| Formula | Symmetry | Functional | Remark | Result |
|---|---|---|---|---|
| Al1 As1 N1 Sc1 | R3m | GGA-PBEsol | without LO-TO splitting | maximum zone-center phonon frequency (no LO-TO splitting) 659 cm⁻¹ |
| P1 S1 Sc2 | P4/mmm | r²SCAN | - | density of states within about 0.4 eV of the Fermi energy 0.363 states/eV per atom; modulus of rigidity (Hill average) 74.34 GPa; Hill-averaged Young's modulus 180.5 GPa; max. Γ phonon freq. (computed cell) 337.9 cm⁻¹; Poisson's ratio ν<sub>H</sub> in the Hill approximation 0.214; polycrystalline P-wave velocity 7.668 km/s |